First-principles data

Compound	Case	Theory	Remark	Transition-state energy relative to that on the clean surface, both referenced to the gas phase [eV]
the reaction H2O* → OH* + H* on Mo(110) precovered with 2.3 (Cp) per nm²	1.75 nm² cell	rev-vdW-DF2	this method missed its lab check on clean surfaces' barriers; the clean surface's cell may differ in width	0.07